Within r2SCAN meta-GGA, Mo2Tb2C3 (#12) is found to have an enthalpy of formation of -0.45 eV atom⁻¹.

Pd (spin-unpolarized) was studied in r²SCAN+rVV10, where its enthalpy of formation equals 0.01 eV atom⁻¹.

Within r2SCAN meta-GGA, Co5Mn6Ge (#65) is found to have an enthalpy of formation of -0.19 eV atom⁻¹.

Within r²SCAN+rVV10, AcBiTe (I4/mmm) is found to have an enthalpy of formation of -1.45 eV atom⁻¹.

Pm2Se3 (#62) was studied in r2SCAN meta-GGA, where its enthalpy of formation equals -2.21 eV atom⁻¹.

When KAs (P212121) is measured, the formation enthalpy is -102.9 kJ/mol (298 K). KAs (#19) was studied in r²SCAN+rVV10, where its enthalpy of formation equals -0.59 eV atom⁻¹.

Within r2SCAN meta-GGA, Pb3CaTe4 (#221) is found to have an enthalpy of formation of -0.85 eV atom⁻¹.

Within r²SCAN+rVV10, Bi2Cu2La (#129) (spin-unpolarized) is found to have an enthalpy of formation of -0.36 eV atom⁻¹.